First-principles data

## amorphous SiO2 slab bearing 4.1 OH per square nanometer of surface, band of the symmetric Si-Cl stretch of Cl bonded to Si (one mode per cell) at the reacting site after the step O-H* + SiCl4 → O-SiCl3* + HCl, 1.5 nm² surface cell
r2SCAN+rVV10 results
remark: not checked against measurements; one small patch, and a learned potential made the glass; the product may have lower forms; less sure, as it couples to atoms that were held
infrared intensity (per cell, field normal to the surface): 14 km/mol